Calculated properties

We ran r2SCAN with HSE06's shift on amorphous HfO2–Lu2O3–SiO2–Ta2O5 (79.3 mol% HfO2, 6 mol% Lu2O3, 12 mol% SiO2, 2.7 mol% Ta2O5) (remark: a learned potential made the glass) and found that its computed Tauc gap is 5.33 eV and its refractive index at 633 nm is 2.041.
When amorphous As50Sb7Te43 (at.%) is calculated with r2SCAN+rVV10 (remark: a learned potential made the glass), the density is 5.363 g/cm³, the Young's modulus is 21.4 GPa, the mean coordination is 2.63, the mean bond length is 2.642 Å and the formation energy is 0.106 eV/atom.